Computed values

Calculations on Mn2BaF6 (P-31m) (120° spiral magnetic order) with PBEsol yield a maximum local spin moment of 4.550 Bohr magnetons and an energy relative to the ferromagnetically initialized state of -0.754 meV per Mn atom.